Simulation summary

formula; space group; case; method; result
HfNb2N3; P2/m; at 5 GPa; r²SCAN; "longest Hf–neighbour distance in the first coordination sphere 2.229 Å; volumetric change -1.581 %"
Pb3HfNb2O9; Cmmm, #65; -; r²SCAN; longest Hf–neighbour distance in the first coordination sphere 2.068 Å
Hf3VO8; C2/m, #12; [010] axis strained uniaxially by +3%; PBEsol; "longest Hf–neighbour distance in the first coordination sphere 2.130 Å; mean transverse normal strain -1.025 %"
polar orthorhombic HfO2; Pca2_1, #29; -; PBE; longest Hf–neighbour distance in the first coordination sphere 2.266 Å
Hf5N5O2; C2/m, #12; (001) biaxial strain, ε = +0.8%; PBE; "longest Hf–neighbour distance in the first coordination sphere 2.374 Å; perpendicular strain ε⊥ along the (001) normal -0.554 %"
ordered Hf3Ta0.5Nb0.5C4; C2/m, #12; (001) biaxial strain, ε = -4.5%; r²SCAN; "longest Hf–neighbour distance in the first coordination sphere 2.294 Å; perpendicular strain ε⊥ along the (001) normal 2.484 %"
Ti2HfCN2; Imm2, #44; [100] axis strained uniaxially by -0.5%; PBEsol; "longest Hf–neighbour distance in the first coordination sphere 2.218 Å; mean transverse normal strain 0.110 %"
ordered Hf0.5Ti0.5Se2; Cmmm, #65; [100] axis strained uniaxially by +3%; r²SCAN; "longest Hf–neighbour distance in the first coordination sphere 2.801 Å; mean transverse normal strain -0.434 %"
HfTi2NbSi8; Amm2; +1.5% biaxial strain in the (001) plane; PBEsol; "longest Hf–neighbour distance in the first coordination sphere 2.881 Å; perpendicular strain ε⊥ along the (001) normal -1.148 %"
HfGeSi2O8; Imm2, #44; pressurized to 5 GPa; PBEsol; "longest Hf–neighbour distance in the first coordination sphere 2.034 Å; volumetric change -1.959 %"
Hf3WO8; Cmmm, #65; -; PBE; longest Hf–neighbour distance in the first coordination sphere 2.121 Å
PbHf3Se8; Cmmm, #65; -; PBEsol; longest Hf–neighbour distance in the first coordination sphere 2.727 Å
HfW2TiO8; Cmmm; -0.5% uniaxial strain along [001]; r²SCAN; "longest Hf–neighbour distance in the first coordination sphere 2.140 Å; mean transverse normal strain 0.158 %"
Hf2Ti7; Amm2, #38; -; LDA; longest Hf–neighbour distance in the first coordination sphere 3.071 Å
HfVNb2N4; P2/m, #10; (100) biaxial strain, ε = -1.6%; LDA; "longest Hf–neighbour distance in the first coordination sphere 2.159 Å; perpendicular strain ε⊥ along the (100) normal 1.813 %"
ordered Hf0.5Ti0.5Si; Pmc2_1, #26; [100] axis strained uniaxially by +2.4%; PBEsol; "longest Hf–neighbour distance in the first coordination sphere 2.818 Å; mean transverse normal strain -0.668 %"